Q: What does transition-state theory with Eckart tunneling on PBE0-D3(BJ)//ωB97X-D3(BJ) give for the gas-phase oxidative addition Ni(CO)3 + CH4 → NiH(CH3)(CO)3 (remark: the same calculation in ωB97M-V missed its lab check on rates; a far lower saddle may exist; may be far slower at low pressure)?
A: The log10(k_∞/cm³ molecule⁻¹ s⁻¹) at 100 °C is -42.9, the log10(k_∞/cm³ molecule⁻¹ s⁻¹) at 200 °C is -36.5, the log10(k_∞/cm³ molecule⁻¹ s⁻¹) at 300 °C is -32.3 and the log10(k_∞/cm³ molecule⁻¹ s⁻¹) at 400 °C is -29.3.

Task: estimate the transition-state theory with Eckart tunneling on ωB97M-V//ωB97X-D3(BJ) result for the gas-phase reaction C6H5NH2 + SiCl(OSiH3)3 → HCl + Si(OSiH3)3(NHC6H5) (second reactant: a molecular model of a chloride; surface modeled: silica) (remark: not checked against measurements).
Answer: log10(k_∞/cm³ molecule⁻¹ s⁻¹) at 100 °C -23.6, log10(k_∞/cm³ molecule⁻¹ s⁻¹) at 200 °C -22.4, log10(k_∞/cm³ molecule⁻¹ s⁻¹) at 300 °C -21.5 and log10(k_∞/cm³ molecule⁻¹ s⁻¹) at 400 °C -20.9

Q: What does transition-state theory with Eckart tunneling on CCSD(T)//ωB97X-D3(BJ) give for the gas-phase oxidative addition Ir(acac) + NH3 → IrH(acac)(NH2) (acac: acetylacetonate) (remark: the same calculation in ωB97M-V missed its lab check on rates; in ωB97M-V at 300 °C it's limited by collisions, so only an upper bound; overstated, as the saddle lies below the reactants; may be far slower at low pressure; its basis overbinds saddles with such heavy atoms, so the barrier is probably too low)?
A: The log10(k_∞/cm³ molecule⁻¹ s⁻¹) at 100 °C is -9.3, the log10(k_∞/cm³ molecule⁻¹ s⁻¹) at 200 °C is -9.2, the log10(k_∞/cm³ molecule⁻¹ s⁻¹) at 300 °C is -9.2 and the log10(k_∞/cm³ molecule⁻¹ s⁻¹) at 400 °C is -9.1.

Q: What does transition-state theory with Eckart tunneling on ωB97M-V//ωB97X-D3(BJ) (ωB97X-V for some structures) give for the gas-phase reaction MoO2Br2 + Si(NH2)4 → MoO(NHSi(NH2)3)(OH)Br2 (second reactant: a molecular model of an amino group; surface modeled: silicon nitride) (remark: not checked against measurements; another of the model's groups binds in the highest saddle, which may lie too low)?
A: The log10(k_∞/cm³ molecule⁻¹ s⁻¹) at 100 °C is -23.6, the log10(k_∞/cm³ molecule⁻¹ s⁻¹) at 200 °C is -22.0, the log10(k_∞/cm³ molecule⁻¹ s⁻¹) at 300 °C is -20.9 and the log10(k_∞/cm³ molecule⁻¹ s⁻¹) at 400 °C is -20.1.

Q: What does transition-state theory with Eckart tunneling on PBE0-D3(BJ)//ωB97X-D3(BJ) give for the gas-phase reaction HfCpCl3 + Si(NH2)(OSiH3)3 → Hf(NH2)Cl3 + Si(OSiH3)3(cyclo[CHCHCHCHCH]) (second reactant: a molecular model of an amino group on oxide; surface modeled: silicon oxynitride) (remark: not checked against measurements; another of the model's groups binds in the highest saddle, which may lie too low)?
A: The log10(k_∞/cm³ molecule⁻¹ s⁻¹) at 100 °C is -33.1, the log10(k_∞/cm³ molecule⁻¹ s⁻¹) at 200 °C is -30.1, the log10(k_∞/cm³ molecule⁻¹ s⁻¹) at 300 °C is -28.0 and the log10(k_∞/cm³ molecule⁻¹ s⁻¹) at 400 °C is -26.6.

Q: What does transition-state theory with Eckart tunneling on r2SCAN-D4//ωB97X-D3(BJ) give for the gas-phase oxidative addition Ru(CH2CHCH2)2 + H2 → RuH2(CH2CHCH2)2 (remark: the same calculation in ωB97M-V missed its lab check on rates; in ωB97M-V at 300 °C it's limited by collisions, so only an upper bound; overstated, as the saddle lies below the reactants; may be far slower at low pressure)?
A: The log10(k_∞/cm³ molecule⁻¹ s⁻¹) at 100 °C is -8.8, the log10(k_∞/cm³ molecule⁻¹ s⁻¹) at 200 °C is -8.8, the log10(k_∞/cm³ molecule⁻¹ s⁻¹) at 300 °C is -8.7 and the log10(k_∞/cm³ molecule⁻¹ s⁻¹) at 400 °C is -8.7.

Task: estimate the transition-state theory with Eckart tunneling on PW6B95-D3(BJ)//ωB97X-D3(BJ) result for the gas-phase reaction HN(CH3)2 + SiCl(OSiH3)3 → HCl + Si(OSiH3)3(N(CH3)2) (second reactant: a molecular model of a chloride; surface modeled: silica) (remark: not checked against measurements; overstated, as the saddle lies below the reactants).
Answer: log10(k_∞/cm³ molecule⁻¹ s⁻¹) at 100 °C -18.4, log10(k_∞/cm³ molecule⁻¹ s⁻¹) at 200 °C -18.0, log10(k_∞/cm³ molecule⁻¹ s⁻¹) at 300 °C -17.8 and log10(k_∞/cm³ molecule⁻¹ s⁻¹) at 400 °C -17.5

Q: What does transition-state theory with Eckart tunneling on PW6B95-D3(BJ)//ωB97X-D3(BJ) give for the reaction PtCl2(CO)2(g) + SiH2Cl2(g) → Pt(SiHCl2)Cl(CO)2(g) + HCl(g) (remark: not checked against measurements; a lower saddle may exist)?
A: The log10(k_∞/cm³ molecule⁻¹ s⁻¹) at 100 °C is -31.8, the log10(k_∞/cm³ molecule⁻¹ s⁻¹) at 200 °C is -28.3, the log10(k_∞/cm³ molecule⁻¹ s⁻¹) at 300 °C is -26.0 and the log10(k_∞/cm³ molecule⁻¹ s⁻¹) at 400 °C is -24.3.

Q: What does transition-state theory with Eckart tunneling on PW6B95-D3(BJ)//ωB97X-D3(BJ) give for the gas-phase abstraction Ru(chd)(CO)3 + OH → Ru(cyclo[CH2CHCHCHCHCH])(CO)3 + H2O (chd: 1,3-cyclohexadiene) (remark: not checked against measurements; overstated, as the saddle lies below the reactants)?
A: The log10(k_∞/cm³ molecule⁻¹ s⁻¹) at 100 °C is -10.8, the log10(k_∞/cm³ molecule⁻¹ s⁻¹) at 200 °C is -11.2, the log10(k_∞/cm³ molecule⁻¹ s⁻¹) at 300 °C is -11.4 and the log10(k_∞/cm³ molecule⁻¹ s⁻¹) at 400 °C is -11.5.

Task: estimate the transition-state theory with Eckart tunneling on PW6B95-D3(BJ)//ωB97X-D3(BJ) result for the metathesis reaction Al(C2H5)3 + AlH3 → AlH(C2H5)2 + AlH2(C2H5) in the gas phase (remark: not checked against measurements; in ωB97M-V at 300 °C it's limited by collisions, so only an upper bound; overstated, as the saddle lies below the reactants; the pair may be trapped as a complex).
Answer: log10(k_∞/cm³ molecule⁻¹ s⁻¹) at 100 °C -9.4, log10(k_∞/cm³ molecule⁻¹ s⁻¹) at 200 °C -9.3, log10(k_∞/cm³ molecule⁻¹ s⁻¹) at 300 °C -9.3 and log10(k_∞/cm³ molecule⁻¹ s⁻¹) at 400 °C -9.3

Task: estimate the transition-state theory with Eckart tunneling on PW6B95-D3(BJ)//ωB97X-D3(BJ) result for the gas-phase reaction MoO2Br2 + Si(OH)(CH3)(OSiH3)2 → MoO(OSi(CH3)(OSiH3)2)(OH)Br2 (second reactant: a molecular model of a silanol beside a methyl; surface modeled: a low-k organosilicate) (remark: not checked against measurements).
Answer: log10(k_∞/cm³ molecule⁻¹ s⁻¹) at 100 °C -24.4, log10(k_∞/cm³ molecule⁻¹ s⁻¹) at 200 °C -23.0, log10(k_∞/cm³ molecule⁻¹ s⁻¹) at 300 °C -22.1 and log10(k_∞/cm³ molecule⁻¹ s⁻¹) at 400 °C -21.4

Task: estimate the transition-state theory with Eckart tunneling on PBE0-D3(BJ)//ωB97X-D3(BJ) result for the gas-phase abstraction Ru(cymene)(tmm) + CH3 → Ru(cyclo[C(C(CH3)2)CHCHC(CH3)CHCH])(tmm) + CH4 (cymene: p-cymene, tmm: trimethylenemethane) (remark: not checked against measurements).
Answer: log10(k_∞/cm³ molecule⁻¹ s⁻¹) at 100 °C -15.7, log10(k_∞/cm³ molecule⁻¹ s⁻¹) at 200 °C -15.2, log10(k_∞/cm³ molecule⁻¹ s⁻¹) at 300 °C -14.9 and log10(k_∞/cm³ molecule⁻¹ s⁻¹) at 400 °C -14.6